Crystal & Case & Theory & Remark & log10 of the forward rate constant from the adsorbed state (s⁻¹) at 250 °C \\
\hline
a-Si3N4 with 4.3 NH2/nm² and 4.3 NH/nm² & reaction Mo(CO)6 → MoC6O6(NH2)* (in which the surface's Si-N bond parts, with what it took from the surface in brackets) at a full inhibitor layer of 1,2,4-triazole (bound by triazole + NH2* → C2H2N3* + NH3; 3.4 per nm²), less one molecule per cell,, 1.16 nm² supercell, gas pressure 10 Pa & transition-state theory on HSE06-D3(BJ)//r2SCAN+rVV10 & not checked against measurements; its edge-sharing tetrahedra may be unusually reactive; one patch of a glass that a learned potential made; the slab has a lower form; with estimated vibrations & -8.1 \\
amorphous SiO2 with 4.1 OH per 100 Å² of surface & reaction O-[C4H12NSi]* + Ta(NMe2)5 → O-Ta(NMe2)4* + [C4H12NSi]NMe2 (Ta(NMe2)5 = pentakis(dimethylamido)tantalum) at a full inhibitor layer of bis(dimethylamino)dimethylsilane (bound by SiMe2(NMe2)2 + H* → SiC4H12N* + C2H7N; 2.1 per nm²), 1.45 nm² supercell, gas pressure 10 Pa & transition-state theory on rev-vdW-DF2//r2SCAN+rVV10 & not checked against measurements; a higher saddle may lie on the way; an unconfirmed saddle; one patch of a glass that a learned potential made; the slab has a lower form; with estimated vibrations & -23.8 \\
amorphous HfO2 with 6.7 OH per 100 Å² of surface & reaction Si(nBu)(OH)3 → C4H11O3Si* + H* (by O-H scission; Si(nBu)(OH)3 = butyltrihydroxysilane), 1.19 nm² supercell, gas pressure 10 Pa & transition-state theory on optB88-vdW//r2SCAN+rVV10 & r2SCAN+rVV10 missed its lab check on sticking probabilities; one patch of a glass that a learned potential made; other bonds change too & 10.8 \\
Ru(0001) (clean surface) & reaction [C4H9S]* + Hf(NMe2)4 → NMe2* + [C4H9S]Hf(NMe2)3 (Hf(NMe2)4 = tetrakis(dimethylamido)hafnium) at a full inhibitor layer of butanethiol (bound by BuSH → C4H9S* + ½ H2; 5.7 per nm²), less one molecule per cell,, 1.57 nm² supercell, gas pressure 10 Pa & transition-state theory on rev-vdW-DF2//r2SCAN+rVV10 & not checked against measurements; from a constrained structure, not a true saddle; with estimated vibrations & -38.1 \\
amorphous Al2O3 with 7.2 OH per 100 Å² of surface & reaction O-H* + Si(nBu)(OH)3 → O-Si(nBu)(OH)2* + H2O (Si(nBu)(OH)3 = butyltrihydroxysilane), 1.11 nm² supercell, gas pressure 10 Pa & transition-state theory on rev-vdW-DF2//r2SCAN+rVV10 & this method missed its lab check on sticking probabilities; a lower path may exist; one patch of a glass that a learned potential made; the saddle covers only part of the step; the slab has a lower form; with estimated vibrations & 1.4 \\